Calculated properties

Q: What does r2SCAN give for a Zn atom (bonded to 4 O; 3.69 Å from the defect) at an O vacancy holding one H (charge +1; as H on metal; the missing O was bonded to 4 Zn; nearest metals Zn at 1.9 Å, Zn at 2.0 Å, Zn at 2.0 Å, Zn at 2.6 Å and In at 3.0 Å) in amorphous indium zinc oxide with an atomic In:Zn ratio of 1:5 (remark: such values missed their lab check; a learned potential made the glass)?
A: The QCC C_Q for Zn-67 is -37.9 MHz and the EFG asymmetry parameter η is 0.89.